- tetragonal MgY2AlN (P4/mmm): HSE06 hybrid DFT electronic DOS in a window of about ±0.4 eV centered on the Fermi energy 0.128 states/eV per atom
- tetragonal CaCu4Si3 (P4/mmm), neutral point defect V_Cu, 32-site supercell: HISS electronic DOS in a window of about ±0.4 eV centered on the Fermi energy 0.290 states/eV per atom
- trigonal HfNb5C3N3 (P3m1), point defect Pb_Hf, sublattice concentration 1/4: r2SCAN meta-GGA electronic DOS in a window of about ±0.4 eV centered on the Fermi energy 0.319 states/eV per atom
- CsCl-type cobalt monosilicide (Pm-3m), point defect W_Co, dopant: W, 12.5%: DFT (PBEsol) electronic DOS in a window of about ±0.4 eV centered on the Fermi energy 0.696 states/eV per atom, spin polarisation near the Fermi level -5.08 %, total spin moment m_s of the cell 0.789 μ_B, highest spin moment of any atom 0.146 μ_B
- Sc2MoGa5 (I4mm), Zr substituting for Sc, 1 in 8: HSE06 hybrid DFT electronic DOS in a window of about ±0.4 eV centered on the Fermi energy 0.337 states/eV per atom
- monoclinic Ca2Zn3In (Cm): optB88-vdW electronic DOS in a window of about ±0.4 eV centered on the Fermi energy 0.484 states/eV per atom
- trigonal ordered PtS0.5Se1.25Te0.25 (P3m1), neutral point defect V_Se (site 2 of 5), 36-site supercell: HSE06+D3(BJ) electronic DOS in a window of about ±0.4 eV centered on the Fermi energy 0.218 states/eV per atom
- Sc3Ir2Sn (P4/mmm), neutral Sn-on-Ir antisite, 24-atom cell: optPBE-vdW electronic DOS in a window of about ±0.4 eV centered on the Fermi energy 0.508 states/eV per atom
- tetragonal Ti2Co2Cu (P4/mbm): DFT (PBEsol) electronic DOS in a window of about ±0.4 eV centered on the Fermi energy 0.782 states/eV per atom, G_VRH 66.02 GPa, Young's modulus (Voigt–Reuss–Hill average) 176.2 GPa, c11 247.0 GPa, c12 147.0 GPa, c13 134.3 GPa
- orthorhombic HfTi4Mo3Si8 (Pmm2), point defect In_Si (site 2 of 4), sublattice concentration 1/16: r2SCAN meta-GGA electronic DOS in a window of about ±0.4 eV centered on the Fermi energy 0.531 states/eV per atom
- monoclinic Ga6PSb5 (Pm): optB88-vdW electronic DOS in a window of about ±0.4 eV centered on the Fermi energy 0.057 states/eV per atom
- cubic Ti2Ir6B (Fm-3m), point defect Nb_Ti, sublattice concentration 1/8: revTPSS electronic DOS in a window of about ±0.4 eV centered on the Fermi energy 0.416 states/eV per atom
- monoclinic HfTaSn2S8 (C2/m), point defect Sb_Sn, sublattice concentration 1/4: rev-vdW-DF2 electronic DOS in a window of about ±0.4 eV centered on the Fermi energy 0.309 states/eV per atom
- orthorhombic ordered MoSTe0.5Se0.5 (Imm2): DFT (PBEsol) electronic DOS in a window of about ±0.4 eV centered on the Fermi energy 0.588 states/eV per atom
- Ni5Si2 (P2/m): HISS electronic DOS in a window of about ±0.4 eV centered on the Fermi energy 0.271 states/eV per atom
- VCl2I (Amm2): DFT-LDA electronic DOS in a window of about ±0.4 eV centered on the Fermi energy 0.647 states/eV per atom, spin polarisation near the Fermi level 85.54 %, highest spin moment of any atom 2.188 μ_B
- monoclinic Cd5HgO6 (C2/m): r2SCAN meta-GGA (remark: doubtful: the average over energy may be far from the value at the Fermi level itself, and can even change the other way) electronic DOS in a window of about ±0.4 eV centered on the Fermi energy 0.256 states/eV per atom
- tetragonal Ba2Mg4Sn3Sb (P-4m2), neutral point defect Ar_i, 30-site supercell: BEEF-vdW (remark: doubtful) electronic DOS in a window of about ±0.4 eV centered on the Fermi energy 0.257 states/eV per atom
- orthorhombic Ta2WGe6 (C222): DFT-LDA electronic DOS in a window of about ±0.4 eV centered on the Fermi energy 0.334 states/eV per atom
- monoclinic MoW2Mn6Si3 (C2/m): BEEF-vdW electronic DOS in a window of about ±0.4 eV centered on the Fermi energy 0.562 states/eV per atom, energy of mixing ΔE_mix (reference states: WMn2Si and MoMn2Si, both in space group P4/mmm) 0.419 meV per atom
- γ-VH2 (Fm-3m), Mo substituting for V, 1 in 16: AM05 electronic DOS in a window of about ±0.4 eV centered on the Fermi energy 0.510 states/eV per atom
- triclinic Li2Ni13Au5 (P1), pair in the close arrangement: HSE12s (remark: doubtful: the run may have ended in a false, metastable or unconverged electronic or spin state) electronic DOS in a window of about ±0.4 eV centered on the Fermi energy 0.236 states/eV per atom, spin polarisation near the Fermi level -10.19 %, total spin moment m_s of the cell 12.59 μ_B, highest spin moment of any atom 1.065 μ_B
- trigonal Ti3TaAl2N2 (P3m1), neutral point defect V_Al (next to 6 Al and 6 Ti), 32-site supercell: r2SCAN meta-GGA electronic DOS in a window of about ±0.4 eV centered on the Fermi energy 0.509 states/eV per atom
- cubic Ti6PtAu (Pm-3), neutral point defect Ti_Au, 32-site supercell: r2SCAN meta-GGA electronic DOS in a window of about ±0.4 eV centered on the Fermi energy 1.209 states/eV per atom